DFT results

DFT-r2SCAN gives TaCrN2 (Imm2, No. 44) a formation energy from the elements of -0.88 eV/atom.
DFT-PBEsol gives CaZn2CdO4 (Pm, No. 6) a formation energy from the elements of -1.71 eV/atom.
DFT-PBEsol gives TaTiCo6 (P-6m2) a formation energy from the elements of -0.26 eV/atom.
DFT-PBE gives LiHV2O6 (R3, No. 146) a formation energy from the elements of -1.89 eV/atom.
LAK gives beta1-NiZn a formation energy from the elements of -0.19 eV/atom.
DFT-PBEsol predicts that Li6Mg5Al (P3m1, No. 156) (remark: doubtful: it includes the strain energy of another functional's geometry) has a formation energy from the elements of -0.06 eV/atom.
DFT-PBEsol predicts that LiBiO3 (lithium bismuthate) (R-3, No. 148) (remark: doubtful: it includes the strain energy of another functional's geometry) has a formation energy from the elements of -1.20 eV/atom.
DFT-PBE predicts that rhombohedral BaTiO3 (R3m) has a formation energy from the elements of -3.10 eV/atom. Experiment gives BaTiO3 (P4mm) a formation enthalpy of -1659.8 kJ/mol, or -3.4405 eV/atom (298 K).
PET-OMat-S (machine-learned potential) gives HfTiN (Pm) a formation energy from the elements of -1.31 eV/atom.
TPSS gives SnSeO4 (C2/c, No. 15) (remark: doubtful: it includes the strain energy of another functional's geometry) a formation energy from the elements of -0.75 eV/atom.
DFT-PBE predicts that Y3Fe3Ga4Al4 (Immm) has a formation energy from the elements of -0.45 eV/atom.
DFT-r2SCAN predicts that TiSiC2 (P3m1) (remark: doubtful: it includes the strain energy of another functional's geometry) has a formation energy from the elements of -0.27 eV/atom.
PET-MAD-S 1.6 (machine-learned potential) gives Hf3ZrN4 (C2/m, No. 12) a formation energy from the elements of -1.93 eV/atom.
DFT-PBEsol gives Cu2InScO4 (P-3m1, No. 164) a formation energy from the elements of -1.77 eV/atom.
LAK gives Cs6OI4 (R-3c) (remark: doubtful: it includes the strain energy of another functional's geometry) a formation energy from the elements of -1.71 eV/atom.
MS2 gives InScY4N6 (P-6m2, No. 187) (remark: doubtful: it includes the strain energy of another functional's geometry) a formation energy from the elements of -1.42 eV/atom.
DFT-r2SCAN gives Ni4GeSi (Pmc2_1, No. 26) (remark: doubtful: it includes the strain energy of another functional's geometry) a formation energy from the elements of -0.40 eV/atom.
DFT (LDA) gives RbTaO3 (rubidium tantalate) (Pm-3m, No. 221) a formation energy from the elements of -2.95 eV/atom.
DFT-PBEsol gives BaPS3 (P21/c) a formation energy from the elements of -1.23 eV/atom.
DFT-PBEsol gives CaZn2PSb (Pmmm, No. 47) a formation energy from the elements of -0.38 eV/atom.
DFT-PBEsol gives Au2MgGeS4 (I-42m, No. 121) a formation energy from the elements of -0.39 eV/atom.
DFT-PBE predicts that LaNi6Sn6 (P6/mmm, No. 191) has a formation energy from the elements of -0.26 eV/atom.
PBE+D3 predicts that In2GaAs3 (P3m1, No. 156) has a formation energy from the elements of -0.26 eV/atom.
DFT-PBEsol predicts that LuScTa2Se8 (Cm, No. 8) (remark: doubtful: it includes the strain energy of another functional's geometry) has a formation energy from the elements of -0.89 eV/atom.
MACE-MPA-0 (machine-learned potential) gives CdSnSTe (R3m, No. 160) a formation energy from the elements of -0.37 eV/atom.
DFT (LDA) predicts that PdAuAg6In4 (Cm, No. 8) has a formation energy from the elements of -0.15 eV/atom.
WC gives Fe2GeSi (P-6m2, No. 187) (remark: doubtful: it includes the strain energy of another functional's geometry) a formation energy from the elements of -0.25 eV/atom.
DFT-r2SCAN predicts that AgCuSn2 (P4mm, No. 99) (remark: doubtful: it includes the strain energy of another functional's geometry) has a formation energy from the elements of 0.18 eV/atom.
WC gives NaSbSe2 (R-3m, No. 166) a formation energy from the elements of -0.69 eV/atom.
DFT-PBE gives TaTiCN (R3m, No. 160) (remark: doubtful: it includes the strain energy of another functional's geometry) a formation energy from the elements of -1.12 eV/atom.
DFT-PBE gives MnFeCo3Ni3 (P4mm) a formation energy from the elements of -0.03 eV/atom.
DFT-r2SCAN gives cubic lead hafnate (Pm-3m, No. 221) (remark: doubtful: it includes the strain energy of another functional's geometry) a formation energy from the elements of -2.85 eV/atom.